{"formula": "Zr4PtCu", "sg": "I422, no. 97", "xc": "EAM (force field)", "atomic volume [Å³ per atom]": 19.6}
{"formula": "TiGeO4", "sg": "I-4, no. 82", "xc": "HSE06", "atomic volume [Å³ per atom]": 21.3}
{"formula": "AuCd4", "sg": "I4/m, no. 87", "xc": "PBEsol", "remark": "without LO-TO splitting", "highest-frequency Γ mode without LO–TO splitting [cm-1]": 131}
{"formula": "C18H14O2S2", "sg": "P-1", "case": "at 2 GPa", "xc": "PBEsol+D3(BJ)", "direction-averaged hole mass mh (harmonic mean) [mₑ]": 1.335}
{"formula": "Fe3CoPt2", "sg": "P2/m, no. 10", "case": "-3.6% biaxial strain in the (010) plane, other dimensions held", "xc": "PBEsol", "DOS within ~0.2 eV of EF [states/eV per atom]": 0.657, "spin polarization near the Fermi level [%]": -24.17, "maximum site-projected spin moment [μB]": 2.673, "average in-plane stress (tensile positive) [GPa]": -23.77}
{"formula": "Pd2AsTe3", "sg": "P-3m1, no. 164", "xc": "TM", "DOS within ~0.4 eV of EF [states/eV per atom]": 0.412}
{"formula": "S", "sg": "C2/c", "xc": "r²SCAN+D3(BJ)", "calculated minimum direct energy gap [eV]": 2.443}
{"formula": "Pb2HgO2Cl2", "sg": "C2/m, no. 12", "case": "+2.4% biaxial strain in the (010) plane", "xc": "HSE06+BSE", "median of the energy distribution of optical transitions [eV]": 5.781}